First-principles data

Formula, System, Method, Remark, C_Q (e²qQ/h) of ¹⁷O [MHz]
InGaZnO₄ in the amorphous phase, "O atom (bonded to 1 In and 2 Ga; 2.86 Å from the defect) at interstitial H (charge -1; as H on metal; nearest metals Zn at 1.7 Å, Ga at 1.7 Å, Ga at 3.1 Å, In at 3.4 Å and In at 3.4 Å)", HSE06 on r2SCAN geometries, such values missed their lab check; a learned potential made the glass; usually not the lowest form at this charge; includes a lasting rearrangement of the glass, -3.68